Relaxed structures from a DFT study of Cl2 adsorbed on bare GaAs(110)

They can include metastable forms and reference structures, such as a clean host or a free molecule. Learned potentials proposed many of the starting structures, and made any amorphous part.

A slab (As30Cl2Ga30), relaxed in r2SCAN+rVV10 with the first 24 atoms held:
62
Lattice="11.9803 0 0 0 11.2952 0 0 0 25" pbc="T T F"
As 1.997 1.584 5
As 5.99 1.583 5.001
As 9.984 1.584 5
As 1.997 7.231 5
As 5.99 7.231 5
As 9.984 7.231 5
Ga 0 0.397 5.671
Ga 3.993 0.396 5.671
Ga 7.987 0.396 5.671
Ga 0 6.044 5.671
Ga 3.993 6.044 5.671
Ga 7.987 6.044 5.671
Ga 1.996 2.787 7.159
Ga 5.99 2.787 7.159
Ga 9.984 2.787 7.159
As 0 4.211 7.239
As 3.993 4.21 7.239
As 7.987 4.21 7.239
Ga 1.997 8.434 7.158
Ga 5.99 8.434 7.159
Ga 9.984 8.434 7.158
As 0 9.858 7.238
As 3.994 9.858 7.238
As 7.987 9.858 7.238
Ga 3.974 0.007 9.22
Ga 8.001 0.006 9.216
Ga 11.973 0.009 9.225
As 1.989 1.446 9.246
As 5.987 1.415 9.205
As 9.983 1.449 9.239
Ga 7.985 5.641 9.247
As 1.999 7.07 9.216
As 5.984 7.076 9.238
As 9.999 7.051 9.216
Ga 0.015 5.62 9.251
Ga 3.99 5.628 9.263
As 7.994 9.777 11.144
Ga 5.955 2.898 11.159
As 3.994 9.835 11.189
As -0.001 9.856 11.191
Ga 2.037 2.813 11.32
Ga 9.992 2.806 11.313
As 0.016 4.225 11.286
As 7.993 4.233 11.272
As 3.977 4.297 11.307
Ga 1.979 8.405 11.29
Ga 10.011 8.387 11.283
Ga 5.971 8.359 11.363
Ga 8.269 0.222 12.731
Ga 3.76 0.276 12.823
Ga 0.024 0.36 12.784
Ga 0.021 6.102 12.846
Ga 7.939 6.075 12.863
As 6.051 1.248 13.044
Ga 3.931 5.855 13.255
As 1.979 7.333 13.448
As 1.949 1.621 13.536
As 10.039 1.589 13.503
As 5.956 7.249 13.519
As 9.967 7.252 13.465
Cl 6.36 2.537 14.776
Cl 3.645 4.569 15.02
